First-principles data

We ran TPSS on rutile (titanium dioxide) (remark: without LO-TO splitting) and found that its highest optical phonon frequency at Γ is 794 1/cm. When it is measured, the highest zone-centre phonon is 826 cm⁻¹ (rutile, Raman-active B2g mode).